First-principles data

DFT-r2SCAN run on CoS3TaTl (space group No. 11) finished: net magnetization = 0.2 Bohr magnetons per atom